{"formula": "alpha-quartz silica", "sg": "P3221", "case": "pair made of F in an interstitial position and As incorporated on the Si sublattice, charge +1, spin 1/2, about C1 symmetry, nucleus: Si with 4 O at 1.60 to 1.65 Å, 2.57 Å from the atom with the most spin", "xc": "PBEsol on HSE06 geometries", "spin density integrated over the atom's Voronoi cell [electrons]": -0.004}
{"formula": "TiSi2(001) (Strukturbericht C54, clean surface)", "case": "surface Ti atom (bonded to 10 Si, and to Ru of the adsorbate; 2.1 Å below the adsorbate-free surface's top heavy atom) beside reacted RuO4 (split into O3Ru (on Si and Ti) and O (on Si and Ti)), coverage 0.64 per nm²", "xc": "r2SCAN+rVV10", "remark": "the thin slab distorts; the surface is metastable, as it has a lower form; other products may be lower", "smallest bond length d(Ti–Si) [Å]": 2.62, "Ti-Si bond length (max) [Å]": 3.06, "Ti–Ru(ads) bond length [Å]": 3.43}
{"formula": "bare a-InGaZnO4", "case": "C atom (in C6H15InN; bonded to 3 H and N; one of 2 alike) of reacted (3-dimethylaminopropyl)dimethylindium (split into C6H15InN (on O) and CH3 (on In)), coverage 0.86 per nm²", "xc": "PBEsol ΔSCF on r2SCAN+rVV10 geometries", "remark": "not checked against measurements; one small patch, and a learned potential made the glass; other products may be lower", "core-level C 1s binding-energy shift (relative to C bonded to 3 H and N in gaseous InMe2(dmp)) [eV]": -0.06}
{"formula": "the reaction BF3* → BF2* + F* on Mo(321)", "xc": "optB88-vdW//rev-vdW-DF2", "remark": "not checked against measurements", "ΔE of reaction with adsorbates at infinite separation [eV]": -0.56}
{"formula": "amorphous In-Ga-Zn oxide (In:Ga:Zn = 1:3:6)", "case": "O atom (bonded to 1 In, 1 Ga and 1 Zn; 1.67 Å from the defect) at interstitial H (charge -1; as a hydroxyl; nearest metals Ga at 2.4 Å, Zn at 2.6 Å, In at 2.7 Å, In at 2.7 Å and Zn at 3.0 Å)", "xc": "DFT (r2SCAN)", "remark": "not checked against measurements; a learned potential made the glass; metals trap two of the electrons, and in HSE06 such forms are almost never as stable as charge +1; without the cell's charged background, about 0.2 eV higher per unit of positive charge; with the core hole its sign may differ", "initial-state O 1s core-level shift (CLS) from the mean O binding energy in the defect-free film [eV]": 0.43, "O 1s binding energy shift in the initial-state approximation, relative to the same atom without the defect [eV]": 0.44}
{"formula": "rutile-structured TiO2 with Ba-for-Ti and F-for-O substitutions (1 and 2, respectively, per 16-f.u. supercell)", "case": "lowest arrangement found, stress-free, space group P1, the ideal rutile cell's axes a ≤ b", "xc": "DFT-PBEsol", "remark": "the same calculation in r2SCAN+rVV10 missed its lab check; the rutile cell is partly reconstructed; the rutile cell can't hold a distortion that may lower it; the cell is polar, so this may be a frozen ferroelectric's response; undoped rutile TiO2 comes out much too soft", "soft-mode wavenumber along a [cm^-1]": 54, "b-axis soft-mode frequency [cm^-1]": 73, "ω_soft (E ∥ c) [cm^-1]": 73, "a-axis soft-mode contribution normalized to the a-axis ionic dielectric constant": 0.14, "relative contribution of the soft mode to the lattice dielectric constant along b": 0.11, "Δε_soft/ε_ion along c": 0.33}
{"formula": "orthorhombic Hf0.5Zr0.5O2 between TiN(111) electrodes with 5.6 more O per nm²", "case": "O atom (bonded to 3 Ti at 2.21 to 2.28 Å and 2 Zr at 2.23 to 2.24 Å; 2.5 Å from the defect's centre; 1.4 Å outside the electrode's outer plane that the polarization points away from) at an O vacancy (3.8 Å into the orthorhombic Hf0.5Zr0.5O2 from the electrode's outer plane that the polarization points away from) in a stack", "xc": "LAK ΔSCF on r2SCAN geometries", "remark": "atoms' shifts narrowly missed their lab check; one small model of the interface; the oxide has a head-to-head domain wall; the shift's zero is unsure by a few tenths of an eV", "core-level O 1s binding-energy shift (relative to the mean line 3 to 5.5 Å from the metal in the orthorhombic Hf0.5Zr0.5O2 without the defect) [eV]": -0.13}
{"formula": "amorphous Al2O3 film surface with an areal OH density of 7.2/nm²", "case": "reaction Mo(CO)6 → Mo(CO)5* + CO at a full inhibitor layer of methanethiol (bound by MeSH + OH* → CH3S* + H2O; 4.5 per nm²), less one molecule per cell,, 1.11 nm² cell, gas at 10 Pa", "xc": "transition-state theory on HSE06-D3(BJ)//r2SCAN+rVV10", "remark": "not checked against measurements; from a constrained structure, not a true saddle; one patch of a glass that a learned potential made; the slab has a lower form; with estimated vibrations", "base-10 logarithm of the per-site net rate in s⁻¹ at 150 °C, assuming no competing reactions": -20.4, "base-10 logarithm of the per-site net rate in s⁻¹ at 250 °C, assuming no competing reactions": -16.5, "base-10 logarithm of the per-site net rate in s⁻¹ at 350 °C, assuming no competing reactions": -13.9}
{"formula": "wurtzite beryllium oxide", "case": "pair made of an O vacancy and a Be vacancy, charge 0, atom: Be with 3 O at 1.54 to 1.56 Å, 2.0 Å from the defect", "xc": "r2SCAN ΔSCF", "remark": "such values missed their lab check, which had only other elements", "Be 1s XPS chemical shift relative to the defect-free host [eV]": 0.89, "initial-state term of ΔEB(Be 1s) (defective minus perfect crystal) [eV]": 0.65, "screening contribution to the Be 1s binding-energy shift with respect to the pristine crystal [eV]": 0.24}
{"formula": "the reaction SiClI2* → SiI2* + Cl* on Ni/Si-terminated NiSi(111)", "xc": "r2SCAN+rVV10//rev-vdW-DF2", "remark": "not checked against measurements; the surface itself rearranges; a bond is so stretched that an adsorbate may be little more than its pieces", "ΔE of reaction with adsorbates at infinite separation [eV]": -1.01}
{"formula": "the gas-phase reaction CH3CH2CH2CH3 → 2 C2H5", "xc": "r2SCAN-D4//PBE0-D3(BJ)", "reaction enthalpy at 298 K [kJ mol⁻¹]": 326.5}
{"formula": "loss of one H atom from adsorbed SiHCl2 to the Ni(111) surface, leaving SiCl2* and H*", "xc": "harmonic transition-state theory on r2SCAN+rVV10//rev-vdW-DF2", "remark": "the same calculation in rev-vdW-DF2 missed its lab check on barriers; the saddle is mainly another motion than the bond's breaking", "log10(k1/s⁻¹), forward step, T = 200 °C": 11.0, "log10(k1/s⁻¹), forward step, T = 300 °C": 11.3, "log10(k1/s⁻¹), forward step, T = 400 °C": 11.5, "log10 of the site-normalized backward rate constant in s⁻¹ at unit coverages, 300 °C": 6.4}